First-principles data

## O at the Σ13 (510) symmetric tilt grain boundary about [001] in bcc W, most stable interstitial site, one solute atom per 0.77 nm²
DFT-r2SCAN results
remark: this method missed its lab check
energy of the segregated solute minus that of the solute on an interstitial site in bulk W: -3.44 eV